Calculated properties

the aqueous cleavage of the Si-N bond of Si(NHSiH3)(OH)2-NHSiH3 (a cluster model of silicon nitride) by OH⁻, 3 further explicit waters, etchant at 1 mol/L, associative path by ωB97M-V/SMD//B3LYP-D4 (remark: this method missed its lab check; the change with temperature is unreliable; ωB97M-V's Si-N barriers are far below those from measured etch rates) → Gibbs free energy barrier at 80 °C (largest rise from the reactants or any preceding minimum) 66.1 kJ/mol, common logarithm of the transition-state theory (TST) rate per bond per second in 1 molar etchant at 80 °C 3.1
gaseous SiCl2Br2⁺, doublet, cation of: dibromodichlorosilane by ωB97X-D3(BJ) → zero-point energy E_ZP 0.173 eV, lowest harmonic wavenumber ν̃_min 96 cm-1, highest vibrational frequency in the harmonic approximation 724 cm-1
o-HfO2 (Pca2_1, No. 29), point defect C_Hf by HSE (remark: a charge may not be stable; the carriers may be the host's own; the host's gap may be too narrow) → trap level E_t − E_v (+4/+3) 0.66 eV, trap depth E_c − E_t (+4/+3) 5.41 eV, trap level E_t − E_v (+3/+2) 0.66 eV, trap depth E_c − E_t (+3/+2) 5.41 eV
the gas-phase dissociative ionization e⁻ + CoOF2 → CoF2 + O⁺ + 2 e⁻ by B2GP-PLYP-D3(BJ)//ωB97X-D3(BJ) (remark: not checked against measurements) → E_th (thermochemical, 0 K) 16.07 eV
reaction NO* → N* + O* on Si-terminated ZrSi2(021) (axes c < a < b) by harmonic transition-state theory on r²SCAN+rVV10//rev-vdW-DF2 (remark: the same calculation in rev-vdW-DF2 missed its lab check on barriers; no saddle was found on the path) → common logarithm of the rate constant of the back reaction in s⁻¹ per site, at 300 °C and unit coverages -17.8
splitting of chemisorbed MoO2 into adsorbed MoO and an oxygen adatom on Si-terminated Mo3Si(110) by harmonic transition-state theory on RPBE//rev-vdW-DF2 → log10 of the forward rate constant in s⁻¹ at 200 °C -1.0, log10 of the forward rate constant in s⁻¹ at 300 °C 1.4, log10 of the forward rate constant in s⁻¹ at 400 °C 3.1, common logarithm of the rate constant of the back reaction in s⁻¹ per site, at 300 °C and unit coverages 9.6
the gas-phase ligand exchange GeCl4 + SiH(CH3)3 → GeHCl3 + SiCl(CH3)3 by transition-state theory with Eckart tunneling on ωB97M-V//ωB97X-D3(BJ) (remark: not checked against measurements) → base-10 logarithm of the high-pressure-limit probability of reaction per collision at 100 °C -24.9, base-10 logarithm of the high-pressure-limit probability of reaction per collision at 200 °C -20.7, base-10 logarithm of the high-pressure-limit probability of reaction per collision at 300 °C -17.9, base-10 logarithm of the high-pressure-limit probability of reaction per collision at 400 °C -16.0
interstitial H near the interface of SiO2 on Si0.75Ge0.25(001) strained to Si, depth 6.8 Å in Si0.75Ge0.25 from interface 2, 1 Ge + 1 Si neighbours for q = +1, 1 Si for q = -1 by HSE (remark: one site in one model; a metastable level; this method missed its lab check) → vertical trap level above E_V of Si0.75Ge0.25, charge state 0 → +1 0.59 eV, E_rel (q: 0 → +1, after the vertical transition) 0.06 eV, ΔQ = (Σ m_i ΔR_i²)^½ between charge states +1 and 0 1.2 amu^½ Å
bare Ru(0001), reaction RuCpEt(CO)2 → C9H9O2Ru* + H* (by C-H scission; RuCpEt(CO)2 = dicarbonyl(cyclopentadienyl)(ethyl)ruthenium) at a full inhibitor layer of (dimethylamino)trimethylsilane (bound by SiMe3(NMe2) → SiC5H14N* + ½ H2; 1.9 per nm²), 1.57 nm² cell, gas at 10 Pa by transition-state theory on optB88-vdW//r²SCAN+rVV10 (remark: not checked against measurements; an unconfirmed saddle; assumes that the H is carried off; the inhibitors move aside, over an unknown barrier; with estimated vibrations) → log10 of the net rate per site in s⁻¹ at 150 °C, ignoring competing reactions -5.6, log10 of the net rate per site in s⁻¹ at 250 °C, ignoring competing reactions -5.1, log10 of the net rate per site in s⁻¹ at 350 °C, ignoring competing reactions -4.8
t-ZrO2:Y (P42/nmc) with 6.25% Y on the cation sublattice and 1.56% charge-compensating V_O on the O sublattice, epitaxially strained to the (001) plane of the polar phase at +2% biaxial strain, in its own lowest-energy orientation, single Zr30Y2O63 SQS by GGA-PBEsol (remark: not checked against measurements; the tetragonal cell is distorted, and is tetragonal only on average) → average high-frequency dielectric constant ε_∞ 5.26
slab model of the orthorhombic Pca21 ZrO2 (110) surface (free-standing, 3 cation layers), uncapped clean surfaces, c-axis polar by one-shot HSE06 on r²SCAN+rVV10 orbitals and geometries (remark: not checked against measurements; the film left that phase as it relaxed, and what it became depends on the search; the k-mesh can miss a band edge) → ionisation energy I (mean of top and bottom faces) 7.74 eV, E_vac − E_CBM averaged over both faces 2.71 eV, calculated band gap (counting any surface states) 5.02 eV
the reactant complex of the gas-phase ligand exchange AlH(CH3)2 + BH3 → AlH2(CH3) + BH2CH3, singlet by ωB97X-D3(BJ) → entropy with respect to the infinitely separated reactants (298 K, 1 bar) -151.9 J/(mol K), Al–B distance for the extra bond between the two reactants 2.18 angstrom, MBO(Al–B) for the additional bond between reactants 1 and 2 0.35, H–B distance for the extra bond between the two reactants 1.28 angstrom, MBO(H–B) for the additional bond between reactants 1 and 2 0.55, sum of Hirshfeld charges on the atoms of the first reactant 0.21 e